Calculated properties

[WC] tetragonal hafnium dioxide: lowest Γ-point phonon frequency excluding acoustic modes (imaginary reported as negative) = 89.14 cm^-1
[r2SCAN] PtSe2 (platinum diselenide), two-dimensional crystal, uniaxially strained in-plane by +1%, normal to a shortest lattice vector, remaining dimensions unchanged: lowest Γ-point phonon frequency excluding acoustic modes (imaginary reported as negative) = 176.6 cm^-1
[PBEsol] CdHgSeTe (Pmm2): lowest Γ-point phonon frequency excluding acoustic modes (imaginary reported as negative) = 24.44 cm^-1
[SevenNet-l3i5 (machine-learned potential)] MoLaSb3 (Pbcm): lowest Γ-point phonon frequency excluding acoustic modes (imaginary reported as negative) = 28.50 cm^-1